DFT results

[r2SCAN+rVV10] Pnma yttrium scandate (100)/F-43m boron phosphide (110) interface: ideal work of separation (W_sep) = 1.78 J m-2, smallest cross-interface atomic separation = 1.47 angstrom, interface dipole potential = -2.10 eV
[r2SCAN+rVV10] Fm-3m PaAs (100)/P63/mmc indium monoselenide (0001) interface (remark: this method failed a lab check: work of separation): ideal work of separation (W_sep) = 0.59 J m-2